HSE06+D3(BJ) gives a neutral phosphorus antisite on the sulfur site (P_S) in rhombohedral CaPS₃ in #148 (40-site supercell, all Δμ = 0 relative to the elemental phases) (remark: doubtful: it includes the strain energy of another functional's geometry) an E_form of 2.87 eV.